First-principles data

When Li₂H₂OTe (space group No. 6) is calculated with PBE+D3(BJ), the mass density is 3.480 g/cm3, the avg. NN distance rNN is 1.572 Å, the cell length a is 4.014 Å, the cell length b is 4.064 Å, the cell parameter along the c axis is 4.665 Å and the ∠(a, c) of the conventional cell is 90.17 °.